Computed values

clean W(110) vs. a-Si3N4, σ(NH2) = 4.3 nm⁻², σ(NH) = 4.3 nm⁻², initial uptake of tetrakis(dimethylamido)molybdenum after the inhibitor acetylacetone (enol) (100 Pa; a full layer wherever it stays), at 10 Pa precursor by transition-state theory on optB88-vdW//r2SCAN+rVV10 (no better than guessing on published processes) (remark: r2SCAN+rVV10 missed its lab check on sticking probabilities; first steps on ideal surfaces, not a film's selectivity; one patch of a glass that a learned potential made; the limits are for a further step that takes 1 s or no time; the reference surface relaxed to a lower form; the slab has a lower form; this approach missed its lab check on selectivity) -> lower limit of log10 of the uptake rate on W(110) over that on Si3N4 (150 °C) 37.9, lower limit of log10 of the uptake rate on W(110) over that on Si3N4 (250 °C) 30.0, lower limit of log10 of the uptake rate on W(110) over that on Si3N4 (350 °C) 24.7, upper limit of log10 of the uptake rate on W(110) over that on Si3N4 (150 °C) 60.1, upper limit of log10 of the uptake rate on W(110) over that on Si3N4 (250 °C) 47.9, upper limit of log10 of the uptake rate on W(110) over that on Si3N4 (350 °C) 39.7